[AM05] tetragonal cobalt diantimonide (I4/mcm): formation energy = 0.04 eV/atom; vs lab value: CoSb2 (P21/c): formation enthalpy = -54 kJ/mol, or -0.187 eV/atom (298 K)
[r2SCAN+D4] monoclinic Zn₆S₅O (Pm) (remark: doubtful: it includes the strain energy of another functional's geometry): formation energy = -1.08 eV/atom